Calculations on V_{N} in boron nitride (F-43m) (net spin moment: 1 μB for charge 0, 0 μB for charge -1) with HSE (remark: such energies were too low in their lab check) yield a vertical photoionization energy (electron release from charge -1) of 2.80 eV and a vertical emission energy if radiative (hole capture at charge -1) of 2.99 eV.
Calculations on the F_{i}–Sb_{Si} center in elemental silicon-I (net spin moment: 0 μB for charge +2, 1 μB for charge +1) with DD-r2SCAN (remark: one charge is never the lowest (negative U); the pair isn't bound at some charges; such values missed their lab check) yield a vertical photoionization energy (electron release from charge +1) of 0.65 eV and a vertical emission energy if radiative (hole capture at charge +1) of 0.50 eV.
Calculations on V_{Se} in sphalerite zinc(II) selenide (net spin moment: 0 μB for charge +2, 1 μB for charge +1) with HISS (remark: one charge is never the lowest (negative U); such values missed their lab check) yield a vertical photoionization energy (electron release from charge +1) of 1.71 eV and a vertical emission energy if radiative (hole capture at charge +1) of 1.15 eV.
With r²SCAN, we obtain for C on La's site in hexagonal La2O3 (P-3m1) (net spin 3 μB at charge +4 and 2 μB at charge +3, in a metastable form at charge +3) (remark: it has rearranged away from the named sites; the same atoms are lower as another defect; the spin is unsure; one charge would lose its carrier to a band; the host also self-traps holes; such energies were too low in their lab check) a vertical photoionization energy (hole release from charge +4) of 0.37 eV.
Calculations on the H_{i}–Mg_{Hf} center in monoclinic hafnium dioxide (net spin moment: 1 μB for charge 0, 0 μB for charge -1) with HISS (remark: one charge is never the lowest (negative U); the host also self-traps holes; such values missed their lab check) yield a vertical photoionization energy (hole release from charge 0) of 2.95 eV.
With DD-r2SCAN, we obtain for Fe on Ti's site in anatase TiO2 (I41/amd) (net spin 5 μB at charge -1 and 4 μB at charge -2) (remark: such values missed their lab check) a vertical photoionization energy (electron release from charge -2) of 0.70 eV.
With HISS, we obtain for a vacancy of Y in cubic Y2O3 (Ia-3) (on the Y site with 6 O neighbours at a mean 2.28 Å, net spin 3 μB at charge +2 and 2 μB at charge +1) (remark: the spin is unsure; the host also self-traps holes; such values missed their lab check) a vertical photoionization energy (hole release from charge +2) of 2.75 eV.
With r²SCAN, we obtain for Mg on Hf's site next to a vacancy of O in HfZrO4 (Pc) (on the O site with 2 Hf + 1 Zr neighbours at a mean 2.11 Å, net spin 1 μB at charge +1 and 0 μB at charge 0) (remark: one charge is never the lowest (negative U); the host also self-traps holes; such energies were too low in their lab check) a vertical photoionization energy (hole release from charge +1) of 1.22 eV.
With HSE, we obtain for V_{Ge} in quartz-type germanium oxide (total magnetic moment 0 μB for q = 0 and 1 μB for q = -1, metastable configuration at q = -1) (remark: one charge is never the lowest (negative U); such energies were too low in their lab check) a vertical photoionization energy (electron release from charge -1) of 2.34 eV and a vertical emission energy if radiative (hole capture at charge -1) of 3.24 eV.
With HISS, we obtain for O_{i} in baddeleyite (zirconium oxide) (net spin moment: 0 μB for charge +2, 1 μB for charge +1) (remark: a lower electronic state was found; one charge is never the lowest (negative U); the host also self-traps holes; such values missed their lab check) a vertical photoionization energy (hole release from charge +2) of 5.93 eV.
Calculations on the V_{In}–Ga_{In} center in cubic indium sesquioxide (In sites with 6 O ligands, mean bond length 2.19 Å, and 6 O ligands, mean bond length 2.19 Å, net spin moment 1 μB when the charge is -2 and 0 μB when it is -3, metastable geometry at charge -3) with HISS (remark: one charge is never the lowest (negative U); such values missed their lab check) yield a vertical photoionization energy (electron release from charge -3) of 2.32 eV.
Calculations on Sb_{Hf} in zircon-type hafnium orthosilicate (net spin moment: 0 μB for charge -3, 1 μB for charge -4) with HISS (remark: one charge is never the lowest (negative U); such values missed their lab check) yield a vertical photoionization energy (electron release from charge -4) of 2.38 eV and a vertical emission energy if radiative (hole capture at charge -4) of 5.82 eV.
With DD-r2SCAN, we obtain for a vanadium-on-Ga substitution in gallium(III) antimonide-I (net spin moment: 2 μB for charge 0, 3 μB for charge -1) (remark: such values missed their lab check) a vertical photoionization energy (electron release from charge -1) of 0.27 eV, a vertical emission energy if radiative (hole capture at charge -1) of 0.44 eV and a vertical photoionization energy (hole release from charge 0) of 0.69 eV.